a-HfO$_2$ with a surface OH coverage of 6.7 per nm², reaction MoCl5 → MoCl4* + Cl* at a full inhibitor layer of trimethoxy(propyl)silane (bound by Si(nPr)(OMe)3 + H* → SiC5H13O2* + CH4O; 2.5 per nm²), 1.19 nm² cell, gas at 10 Pa / transition-state theory on HSE06-D3(BJ)//r²SCAN+rVV10 (remark: not checked against measurements; from a constrained structure, not a true saddle; its electronic state is in doubt; one patch of a glass that a learned potential made; with estimated vibrations) / Arrhenius activation energy of the reaction from the adsorbed state (400 °C) 0.98 eV / log10 of the rate constant of the reaction from the adsorbed state in s⁻¹ (400 °C) 3.4
clean copper (100) surface, reaction [C6H6N]* + MoCl5 → Cl* + [C6H6N]MoCl4* at a full inhibitor layer of aniline (bound by aniline → C6H6N* + ½ H2; 3.9 per nm²), 1.01 nm² cell, gas at 10 Pa / transition-state theory on r²SCAN+rVV10 (remark: not checked against measurements; from a constrained structure, not a true saddle; the adsorbed precursor is ionized, so this holds only at about one per cell; the top may be a constrained point on the way into the layer; with estimated vibrations) / Arrhenius activation energy of the reaction from the adsorbed state (400 °C) 1.22 eV / log10 of the prefactor of the reaction from the adsorbed state in s⁻¹ (400 °C) 12.9 / log10 of the rate constant of the reaction from the adsorbed state in s⁻¹ (400 °C) 3.7
clean (100)-oriented TiN surface, reaction [C4H9S]* + WOCl4 → Cl* + [C4H9S]WOCl3* at a full inhibitor layer of butanethiol (bound by BuSH → C4H9S* + ½ H2; 5.6 per nm²), less one molecule per cell,, 1.78 nm² cell, gas at 10 Pa / transition-state theory on rev-vdW-DF2//r²SCAN+rVV10 (remark: not checked against measurements; from a constrained structure, not a true saddle; other bonds change too; the adsorbed precursor is ionized, so this holds only at about one per cell; the reference layer relaxed to a lower form; the top may be a constrained point on the way into the layer; with estimated vibrations) / Arrhenius activation energy of the reaction from the adsorbed state (400 °C) 0.68 eV / log10 of the rate constant of the reaction from the adsorbed state in s⁻¹ (400 °C) 7.1 / log10 of the forward rate per site in s⁻¹, ignoring the reverse reaction (400 °C) -0.6
clean ruthenium (0001) surface, reaction Ru(acac)2(CO)2 → Ru(acac)2(CO)* + CO* (Ru(acac)2(CO)2 = bis(acetylacetonato)dicarbonylruthenium) at a full inhibitor layer of bis(dimethylamino)dimethylsilane (bound by SiMe2(NMe2)2 → SiC6H17N2* + ½ H2; 1.9 per nm²), less one molecule per cell,, 1.57 nm² cell, gas at 10 Pa / transition-state theory on optB88-vdW//r²SCAN+rVV10 (remark: not checked against measurements; with estimated vibrations) / Arrhenius activation energy of the reaction from the adsorbed state (250 °C) 0.15 eV / log10 of the rate constant of the reaction from the adsorbed state in s⁻¹ (250 °C) 11.7 / log10 of the reverse rate constant in s⁻¹ (250 °C) 7.5 / log10 of the forward rate per site in s⁻¹, ignoring the reverse reaction (250 °C) 4.1
amorphous SiO2 with 4.1 OH per nm², reaction AlHMe2 → AlC2H6* + H* (AlHMe2 = hydridodimethylaluminium) at a full inhibitor layer of (dimethylamino)trimethylsilane (bound by SiMe3(NMe2) + H* → SiC3H9* + C2H7N; 2.8 per nm²), 1.45 nm² cell, gas at 10 Pa / transition-state theory on r²SCAN+rVV10 (remark: not checked against measurements; one patch of a glass that a learned potential made; the slab has a lower form; with estimated vibrations) / Arrhenius activation energy of the reaction from the adsorbed state (250 °C) 0.81 eV / log10 of the prefactor of the reaction from the adsorbed state in s⁻¹ (250 °C) 12.9 / log10 of the rate constant of the reaction from the adsorbed state in s⁻¹ (250 °C) 5.1 / log10 of the reverse rate constant in s⁻¹ (250 °C) -9.4 / log10 of the reaction probability per collision (250 °C) -7.1
Mo(110), with half a layer of O in threefold hollows (2×1), reaction Ru(EtCp)2 → C14H17Ru* + H* (by C-H scission, on the surface's metal atoms; Ru(EtCp)2 = bis(ethylcyclopentadienyl)ruthenium) at a full inhibitor layer of aniline (bound by aniline → C6H6N* + ½ H2; 3.9 per nm²), less one molecule per cell,, 1.82 nm² cell, gas at 10 Pa / transition-state theory on r²SCAN+rVV10 (remark: not checked against measurements; with estimated vibrations) / Arrhenius activation energy of the reaction from the adsorbed state (250 °C) 1.38 eV / log10 of the prefactor of the reaction from the adsorbed state in s⁻¹ (250 °C) 13.5 / log10 of the rate constant of the reaction from the adsorbed state in s⁻¹ (250 °C) 0.2 / log10 of the reverse rate constant in s⁻¹ (250 °C) 5.6 / log10 of the reaction probability per collision (250 °C) -11.3
AlN(0001) with 75% of the surface Al atoms bearing NH$_2$ and 25% bearing NH$_3$, reaction N-H* + Si(nPr)(OMe)3 → N-Si(nPr)(OMe)2* + MeOH (Si(nPr)(OMe)3 = trimethoxy(propyl)silane), 1.00 nm² cell, gas at 10 Pa / transition-state theory on HSE06-D3(BJ)//r²SCAN+rVV10 (remark: r2SCAN+rVV10 missed its lab check on sticking probabilities; a higher saddle may lie on the way; an unconfirmed saddle; from a constrained structure, not a true saddle; the polar slab has an unscreened field) / Arrhenius activation energy of the reaction from the adsorbed state (250 °C) 2.07 eV / log10 of the rate constant of the reaction from the adsorbed state in s⁻¹ (250 °C) -11.0 / log10 of the reverse rate constant in s⁻¹ (250 °C) 1.1 / log10 of the reaction probability per collision (250 °C) -22.5
amorphous Si3N4 with 4.3 NH2 and 4.3 NH per nm², carrying the product of N-H* + Ru(dmpd)2 → N-Ru(dmpd)* + Hdmpd, reaction Ru(dmpd)* + H2 → RuH* + Hdmpd, 1.16 nm² cell, gas at 10 Pa / transition-state theory on ωB97M-V//r²SCAN+rVV10 (remark: not checked against measurements; a spin crossing wasn't calculated; its edge-sharing tetrahedra may be unusually reactive; one patch of a glass that a learned potential made; the precursor's own reaction is doubtful; the saddle covers only part of the step; the slab has a lower form) / Arrhenius activation energy of the reaction from the adsorbed state (250 °C) 0.91 eV / log10 of the rate constant of the reaction from the adsorbed state in s⁻¹ (250 °C) 4.9 / log10 of the reverse rate constant in s⁻¹ (250 °C) 10.8 / log10 of the forward rate per site in s⁻¹, ignoring the reverse reaction (250 °C) -4.4
clean tungsten (110) surface, reaction AlEt3 → C6H14Al* + H* (by C-H scission; AlEt3 = triethylaluminium) at a full inhibitor layer of butanethiol (bound by BuSH → C4H9S* + ½ H2; 6.1 per nm²), less one molecule per cell,, 1.48 nm² cell, gas at 10 Pa / transition-state theory on r²SCAN+rVV10 (remark: not checked against measurements; from a constrained structure, not a true saddle; the inhibitors move aside, over an unknown barrier; the reference layer relaxed to a lower form; the top may be a constrained point on the way into the layer; with estimated vibrations) / Arrhenius activation energy of the reaction from the adsorbed state (250 °C) 0.96 eV / log10 of the prefactor of the reaction from the adsorbed state in s⁻¹ (250 °C) 10.1 / log10 of the rate constant of the reaction from the adsorbed state in s⁻¹ (250 °C) 0.9 / log10 of the reverse rate constant in s⁻¹ (250 °C) 0.3 / log10 of the reaction probability per collision (250 °C) -11.9
Cu$_2$O(100) model of the Cu native oxide, with 5.6 bridging OH sites per nm², reaction Ru(EtCp)2 → C14H17Ru* + H* (by C-H scission, and then H2O leaves to the gas; Ru(EtCp)2 = bis(ethylcyclopentadienyl)ruthenium) at a full inhibitor layer of 3-hexyne (bound by hexyne + H* → C6H11*; 2.8 per nm²), 1.43 nm² cell, gas at 10 Pa / transition-state theory on rev-vdW-DF2//r²SCAN+rVV10 (remark: not checked against measurements; from a constrained structure, not a true saddle; the highest top is that of the by-product's leaving; with estimated vibrations) / Arrhenius activation energy of the reaction from the adsorbed state (250 °C) 2.37 eV / log10 of the rate constant of the reaction from the adsorbed state in s⁻¹ (250 °C) -8.8 / log10 of the reaction probability per collision (250 °C) -22.0
NH$_2$/H-terminated Si(100)-(2×1) (one of each per dimer, all NH$_2$ on the same side of the dimer row), reaction [C4H9S]* + Hf(NMe2)4 → NMe2* + [C4H9S]Hf(NMe2)3 (Hf(NMe2)4 = tetrakis(dimethylamido)hafnium) at a full inhibitor layer of butanethiol (bound by BuSH + NH2* → C4H9S* + NH3; 3.4 per nm²), 1.18 nm² cell, gas at 10 Pa / transition-state theory on optB88-vdW//r²SCAN+rVV10 (remark: not checked against measurements; with estimated vibrations) / Arrhenius activation energy of the reaction from the adsorbed state (250 °C) 2.20 eV / log10 of the rate constant of the reaction from the adsorbed state in s⁻¹ (250 °C) -11.3 / log10 of the reverse rate constant in s⁻¹ (250 °C) -11.6 / log10 of the rate constant of desorption of the gaseous product in s⁻¹ (250 °C) 9.7 / log10 of the reaction probability per collision (250 °C) -22.6
model native oxide of Mo: a-MoO$_3$, 4.1 OH nm⁻², reaction O-H* + Ru(EtCp)2 → O-Ru(EtCp)* + EtCpH (Ru(EtCp)2 = bis(ethylcyclopentadienyl)ruthenium) at a full inhibitor layer of (dimethylamino)trimethylsilane (bound by SiMe3(NMe2) + H* → SiC3H9* + C2H7N; 2.7 per nm²), less one molecule per cell,, 1.46 nm² cell, gas at 10 Pa / transition-state theory on optB88-vdW//r²SCAN+rVV10 (remark: not checked against measurements; a lower path may exist; from a constrained structure, not a true saddle; one patch of a glass that a learned potential made; with estimated vibrations) / Arrhenius activation energy of the reaction from the adsorbed state (250 °C) 2.31 eV / log10 of the rate constant of the reaction from the adsorbed state in s⁻¹ (250 °C) -9.0 / log10 of the reverse rate constant in s⁻¹ (250 °C) 0.4 / log10 of the reaction probability per collision (250 °C) -13.8
hydroxylated wurtzite ZnO(0001), with 5.6 bridging OH per nm², reaction O-H* + Ru(EtCp)2 → O-Ru(EtCp)* + EtCpH (Ru(EtCp)2 = bis(ethylcyclopentadienyl)ruthenium) at a full inhibitor layer of aniline (bound by aniline + OH* → C6H6N* + H2O; 4.9 per nm²), less one molecule per cell,, 1.44 nm² cell, gas at 10 Pa / transition-state theory on HSE06-D3(BJ)//r²SCAN+rVV10 (remark: not checked against measurements; from a constrained structure, not a true saddle; the polar slab has an unscreened field; with estimated vibrations) / Arrhenius activation energy of the reaction from the adsorbed state (250 °C) 6.19 eV / log10 of the rate constant of the reaction from the adsorbed state in s⁻¹ (250 °C) -46.7 / log10 of the reaction probability per collision (250 °C) -58.7
clean platinum (111) surface, reaction MoCl5 → MoCl4* + Cl* at a full inhibitor layer of pyridine (bound by pyridine → C5H4N* + ½ H2; 4.2 per nm²), 1.67 nm² cell, gas at 10 Pa / transition-state theory on rev-vdW-DF2//r²SCAN+rVV10 (remark: not checked against measurements; each molecule is taken to wait as the bound ion; the adsorbed precursor is ionized, so this holds only at about one per cell; with estimated vibrations) / Arrhenius activation energy of the reaction from the adsorbed state (400 °C) 1.26 eV / log10 of the rate constant of the reaction from the adsorbed state in s⁻¹ (400 °C) 2.5 / log10 of the forward rate per site in s⁻¹, ignoring the reverse reaction (400 °C) 2.2
hydroxylated (-111) surface of monoclinic ZrO$_2$, with 4.5 bridging OH groups per nm², reaction O-H* + HfCl4 → O-HfCl3* + HCl at a full inhibitor layer of acetic acid (bound by AcOH + OH* → C2H3O2* + H2O; 4.5 per nm²), less one molecule per cell,, 1.33 nm² cell, gas at 10 Pa / transition-state theory on HSE06-D3(BJ)//r²SCAN+rVV10 (remark: not checked against measurements; with estimated vibrations) / Arrhenius activation energy of the reaction from the adsorbed state (250 °C) 0.78 eV / log10 of the rate constant of the reaction from the adsorbed state in s⁻¹ (250 °C) 5.6 / log10 of the reverse rate constant in s⁻¹ (250 °C) 10.5 / Arrhenius activation energy of desorption of the gaseous product (250 °C) 0.62 eV / log10 of the rate constant of desorption of the gaseous product in s⁻¹ (250 °C) 9.3 / log10 of the reaction probability per collision (250 °C) 0.0
a-Al$_2$O$_3$ with a surface OH coverage of 7.2 per nm², reaction [C6H6N]* + WOCl4 → Cl* + [C6H6N]WOCl3 at a full inhibitor layer of aniline (bound by aniline + OH* → C6H6N* + H2O; 4.5 per nm²), 1.11 nm² cell, gas at 10 Pa / transition-state theory on optB88-vdW//r²SCAN+rVV10 (remark: not checked against measurements; from a constrained structure, not a true saddle; one patch of a glass that a learned potential made; the constraint may raise the top; the slab has a lower form; with estimated vibrations) / Arrhenius activation energy of the reaction from the adsorbed state (400 °C) 2.39 eV / log10 of the rate constant of the reaction from the adsorbed state in s⁻¹ (400 °C) -5.1 / log10 of the reaction probability per collision (400 °C) -17.8
amorphous WO$_3$ with 4.1 OH/nm² (model of the native oxide on W), reaction [C4H9O3P]H* + HfCl4 → [C4H9O3P]HfCl3* + HCl at a full inhibitor layer of butylphosphonic acid (bound by BuPO3H2 + OH* → PC4H10O3* + H2O; 1.4 per nm²), 1.46 nm² cell, gas at 10 Pa / transition-state theory on optB88-vdW//r²SCAN+rVV10 (remark: not checked against measurements; an unconfirmed saddle; one patch of a glass that a learned potential made; with estimated vibrations) / Arrhenius activation energy of the reaction from the adsorbed state (250 °C) 0.41 eV / log10 of the rate constant of the reaction from the adsorbed state in s⁻¹ (250 °C) 9.1 / log10 of the reaction probability per collision (250 °C) 0.0
wurtzite CoO(0001) with 5.7 bridging OH per nm² (a model of cobalt's native oxide), reaction [C4H9S]* + Ru(tmm)(CO)3 → [C4H9S]Ru(tmm)(CO)2* + CO (Ru(tmm)(CO)3 = tricarbonyl(trimethylenemethane)ruthenium) at a full inhibitor layer of butanethiol (bound by BuSH + OH* → C4H9S* + H2O; 5.7 per nm²), 1.40 nm² cell, gas at 10 Pa / transition-state theory on HSE06-D3(BJ)//r²SCAN+rVV10 (remark: not checked against measurements; from a constrained structure, not a true saddle; with estimated vibrations) / Arrhenius activation energy of the reaction from the adsorbed state (250 °C) 6.45 eV / log10 of the rate constant of the reaction from the adsorbed state in s⁻¹ (250 °C) -49.1 / log10 of the reaction probability per collision (250 °C) -64.5
Si0.5Ge0.5(100)-(2×1), with one Cl on each dimer atom, reaction Cl* + Si3H8 → H* + SiH(SiH3)2Cl, 1.22 nm² cell, gas at 10 Pa / transition-state theory on optB88-vdW//r²SCAN+rVV10 (remark: r2SCAN+rVV10 missed its lab check on sticking probabilities; one random arrangement of the alloy) / Arrhenius activation energy of the reaction from the adsorbed state (250 °C) 1.32 eV / log10 of the rate constant of the reaction from the adsorbed state in s⁻¹ (250 °C) -1.9 / log10 of the reverse rate constant in s⁻¹ (250 °C) -3.2 / log10 of the reaction probability per collision (250 °C) -14.7